At the LAK with a full core hole on r2SCAN geometries level, an O atom (of a hydroxyl; neighbours Zn at 2.09 Å (which has 4 O), In at 2.18 Å (5 O), In at 2.23 Å (5 O); H at 1.027 Å; 1.03 Å from the defect) at interstitial H (charge +1; as a hydroxyl; nearest metals In at 2.4 Å, In at 2.6 Å, Zn at 2.8 Å, Zn at 2.8 Å and Ga at 2.8 Å) in InGaZnO4 quenched into the amorphous state at 270 K ps⁻¹ (smeared by 1 eV, energy axis anchored to the peak position measured for ZnO) (remark: not checked against measurements; a learned potential made the glass) shows a peak absorption cross section at the oxygen K edge (1st peak out of 4) of 0.68 Mb, an oxygen K-edge photoabsorption cross section at peak 2 of 4 of 0.69 Mb, a peak absorption cross section σ_peak at the oxygen K edge (3rd peak out of 4) of 1.02 Mb and a photoabsorption cross-section σ at O K-edge peak 4 of 4 of 0.42 Mb.